crystal  symmetry  method  result
Au$_2$Hf  I4/mmm  r²SCAN  PDOS(E$_F$) of hafnium 5d orbitals per eV per atom of Hf 0.77; PDOS(E$_F$) of gold 5d orbitals per eV per atom of Au 0.076
Cu$_3$Pt$_3$Ni$_2$  Immm  r²SCAN  PDOS(E$_F$) of nickel 3d orbitals per eV per atom of Ni 1.36; PDOS(E$_F$) of platinum 5d orbitals per eV per atom of Pt 0.53; PDOS(E$_F$) of copper 3d orbitals per eV per atom of Cu 0.22
SrLaAu10  Pmmm  r²SCAN  PDOS(E$_F$) of strontium 4d orbitals per eV per atom of Sr 0.51; PDOS(E$_F$) of lanthanum 5d orbitals per eV per atom of La 1.01; PDOS(E$_F$) of lanthanum 4f orbitals per eV per atom of La 0.12; PDOS(E$_F$) of gold 5d orbitals per eV per atom of Au 0.11
SnPd$_4$BaAs$_2$  P4/mmm  r²SCAN  PDOS(E$_F$) of barium 5d orbitals per eV per atom of Ba 0.31; PDOS(E$_F$) of palladium 4d orbitals per eV per atom of Pd 0.37; PDOS(E$_F$) of tin 5s orbitals per eV per atom of Sn 0.064; PDOS(E$_F$) of tin 5p orbitals per eV per atom of Sn 0.52; PDOS(E$_F$) of arsenic 4s orbitals per eV per atom of As 0.054; PDOS(E$_F$) of arsenic 4p orbitals per eV per atom of As 0.51
Pd$_9$MnCa$_2$  P4/mmm  r²SCAN  PDOS(E$_F$) of calcium 3d orbitals per eV per atom of Ca 0.16; PDOS(E$_F$) of manganese 3d orbitals per eV per atom of Mn 0.24; PDOS(E$_F$) of palladium 4d orbitals per eV per atom of Pd 0.76
Ta6WRu3  P21/m  r²SCAN  PDOS(E$_F$) of tantalum 5d orbitals per eV per atom of Ta 0.27; PDOS(E$_F$) of tungsten 5d orbitals per eV per atom of W 0.33; PDOS(E$_F$) of ruthenium 4d orbitals per eV per atom of Ru 0.25
Cu$_3$Pt  I4/mmm  r²SCAN  PDOS(E$_F$) of platinum 5d orbitals per eV per atom of Pt 0.27; PDOS(E$_F$) of copper 3d orbitals per eV per atom of Cu 0.12
MnCoCuSe$_3$  P2$_1$/m  r2SCAN+rVV10  PDOS(E$_F$) of copper 3d orbitals per eV per atom of Cu 0.29; PDOS(E$_F$) of cobalt 3d orbitals per eV per atom of Co 0.46; PDOS(E$_F$) of manganese 3d orbitals per eV per atom of Mn 0.16; PDOS(E$_F$) of selenium 4p orbitals per eV per atom of Se 0.31
K6ZnP5  Pmmn  r2SCAN+rVV10  PDOS(E$_F$) of zinc 3d orbitals per eV per atom of Zn 0.003; PDOS(E$_F$) of phosphorus 3p orbitals per eV per atom of P 0.27
Pb$_8$Te  I4/mmm  r²SCAN  PDOS(E$_F$) of lead 6s orbitals per eV per atom of Pb 0.054; PDOS(E$_F$) of lead 6p orbitals per eV per atom of Pb 0.44; PDOS(E$_F$) of tellurium 5s orbitals per eV per atom of Te 0.040; PDOS(E$_F$) of tellurium 5p orbitals per eV per atom of Te 0.63
Rh$_2$ScGe  Cmcm  r²SCAN  PDOS(E$_F$) of scandium 3d orbitals per eV per atom of Sc 0.37; PDOS(E$_F$) of rhodium 4d orbitals per eV per atom of Rh 0.45; PDOS(E$_F$) of germanium 4s orbitals per eV per atom of Ge 0.034; PDOS(E$_F$) of germanium 4p orbitals per eV per atom of Ge 0.25
Sn$_5$InNi$_3$  P6/mmm  r²SCAN  PDOS(E$_F$) of nickel 3d orbitals per eV per atom of Ni 0.66; PDOS(E$_F$) of indium 5s orbitals per eV per atom of In 0.11; PDOS(E$_F$) of indium 5p orbitals per eV per atom of In 0.39; PDOS(E$_F$) of tin 5s orbitals per eV per atom of Sn 0.12; PDOS(E$_F$) of tin 5p orbitals per eV per atom of Sn 0.45
CaSr$_2$Si$_6$  P6/mmm  r²SCAN  PDOS(E$_F$) of strontium 4d orbitals per eV per atom of Sr 0.44; PDOS(E$_F$) of calcium 3d orbitals per eV per atom of Ca 0.38; PDOS(E$_F$) of silicon 3p orbitals per eV per atom of Si 0.35
Ga$_2$Pd$_2$MgY  P-3m1  r²SCAN  PDOS(E$_F$) of yttrium 4d orbitals per eV per atom of Y 0.76; PDOS(E$_F$) of palladium 4d orbitals per eV per atom of Pd 0.21; PDOS(E$_F$) of gallium 4s orbitals per eV per atom of Ga 0.036; PDOS(E$_F$) of gallium 4p orbitals per eV per atom of Ga 0.61
AlNi$_4$La$_2$Ge$_3$  P-4m2  r²SCAN  PDOS(E$_F$) of lanthanum 5d orbitals per eV per atom of La 0.77; PDOS(E$_F$) of lanthanum 4f orbitals per eV per atom of La 0.077; PDOS(E$_F$) of nickel 3d orbitals per eV per atom of Ni 0.68; PDOS(E$_F$) of aluminum 3p orbitals per eV per atom of Al 0.54; PDOS(E$_F$) of germanium 4s orbitals per eV per atom of Ge 0.024; PDOS(E$_F$) of germanium 4p orbitals per eV per atom of Ge 0.46
InHf$_2$  I4/mmm  r²SCAN  PDOS(E$_F$) of hafnium 5d orbitals per eV per atom of Hf 1.03; PDOS(E$_F$) of indium 5s orbitals per eV per atom of In 0.060; PDOS(E$_F$) of indium 5p orbitals per eV per atom of In 0.43
Ca$_7$SrBa$_2$  Cmmm  r²SCAN  PDOS(E$_F$) of barium 5d orbitals per eV per atom of Ba 0.89; PDOS(E$_F$) of strontium 4d orbitals per eV per atom of Sr 0.73; PDOS(E$_F$) of calcium 3d orbitals per eV per atom of Ca 0.48
MnNi7As2  I4/mmm  r²SCAN  PDOS(E$_F$) of manganese 3d orbitals per eV per atom of Mn 0.30; PDOS(E$_F$) of nickel 3d orbitals per eV per atom of Ni 0.64; PDOS(E$_F$) of arsenic 4s orbitals per eV per atom of As 0.036; PDOS(E$_F$) of arsenic 4p orbitals per eV per atom of As 0.35
Pt$_8$LaSrB$_2$  P6/mmm  r²SCAN  PDOS(E$_F$) of strontium 4d orbitals per eV per atom of Sr 0.14; PDOS(E$_F$) of lanthanum 5d orbitals per eV per atom of La 0.20; PDOS(E$_F$) of lanthanum 4f orbitals per eV per atom of La 0.027; PDOS(E$_F$) of platinum 5d orbitals per eV per atom of Pt 0.28; PDOS(E$_F$) of boron 2p orbitals per eV per atom of B 0.16
Al$_3$PdMg$_2$  P6$_3$/mmc  r²SCAN  PDOS(E$_F$) of palladium 4d orbitals per eV per atom of Pd 0.098; PDOS(E$_F$) of aluminum 3p orbitals per eV per atom of Al 0.28
Ta6Mo5Mn  Immm  r²SCAN  PDOS(E$_F$) of tantalum 5d orbitals per eV per atom of Ta 0.43; PDOS(E$_F$) of molybdenum 4d orbitals per eV per atom of Mo 0.51; PDOS(E$_F$) of manganese 3d orbitals per eV per atom of Mn 1.14
Ga$_9$Rh$_2$Ba  P6/mmm  r²SCAN  PDOS(E$_F$) of barium 5d orbitals per eV per atom of Ba 0.18; PDOS(E$_F$) of rhodium 4d orbitals per eV per atom of Rh 0.13; PDOS(E$_F$) of gallium 4s orbitals per eV per atom of Ga 0.021; PDOS(E$_F$) of gallium 4p orbitals per eV per atom of Ga 0.12
Bi$_2$AuBa$_7$O$_2$  I4/mmm  r2SCAN+rVV10  PDOS(E$_F$) of barium 5d orbitals per eV per atom of Ba 0.080; PDOS(E$_F$) of gold 5d orbitals per eV per atom of Au 0.008; PDOS(E$_F$) of bismuth 6s orbitals per eV per atom of Bi 0.00; PDOS(E$_F$) of bismuth 6p orbitals per eV per atom of Bi 0.009; PDOS(E$_F$) of oxygen 2p orbitals per eV per atom of O 0.001
HfLaB$_4$  P6/mmm  r²SCAN  PDOS(E$_F$) of lanthanum 5d orbitals per eV per atom of La 0.76; PDOS(E$_F$) of lanthanum 4f orbitals per eV per atom of La 0.12; PDOS(E$_F$) of hafnium 5d orbitals per eV per atom of Hf 0.34; PDOS(E$_F$) of boron 2p orbitals per eV per atom of B 0.10